Calculations on YRh3Al2 in P6/mmm, no. 191 with HSE06 hybrid DFT yield a density of states within about 0.2 eV of the Fermi level of 0.397 states/eV per atom, a shear modulus (Hill average) of 84.72 GPa, a Young's modulus (Hill average) of 215.4 GPa, an elastic constant C11 of 264.7 GPa, an elastic constant C12 of 75.88 GPa and an elastic constant C13 of 113.4 GPa.

Calculations on LaAg2Al3 in P6/mmm, no. 191 with DFT (PBEsol) yield a lowest optical phonon at the zone centre (negative if imaginary) of 94.27 cm⁻¹, a resistivity from phonons at 300 K (in the basal plane) of 18.32 μΩ cm, a resistivity from phonons at 300 K (along c) of 18.46 μΩ cm, an electron-phonon coupling constant λ of 0.313 and an electrons' mean free path at 300 K of 10.72 nm.

Calculations on ordered BeZn0.25Cd0.75Se2 in P1, no. 1 with DFT (PBEsol) yield a volume of 21.1 Å³/atom.

With optPBE-vdW, we obtain for HfZrTiTe6 in P3m1, no. 156 a volume of 30.6 Å³/atom.